- H2 adsorbed on bare rutile TiO2(110), coverage 0.87 per nm², intact: r2SCAN+rVV10 length of the shortest adsorbate-to-surface H-Ti bond 2.44 Å, maximum adsorption-induced H–H bond length change 0.010 Å